Simulation summary

crystal; case; theory; remark; d_Cl-Al (new bond, product) [Å]
amorphous AlOF model; ligand transfer F* + TiCl4 → Cl* + TiFCl3, which hands Cl to a top Al atom (originally bonded to 4 F and 2 O), surface unit cell of 1.39 nm²; r²SCAN+rVV10; "one site of one small amorphous model; the product has a lower form; the starting site has a lower form"; 2.45